crystal & system & method & N↑ − N↓ summed over all C atoms [electrons] & N↑ − N↓ summed over all H atoms [electrons] & N↑ − N↓ summed over all Si atoms [electrons] \\
\hline
4H-SiC & Va_C–H_i center, 4H, k site of the C sublattice, charge state 0 with S = 1/2, near-Cs symmetry & hybrid DFT (HSE06) & 0.26 & 0.15 & 0.59 \\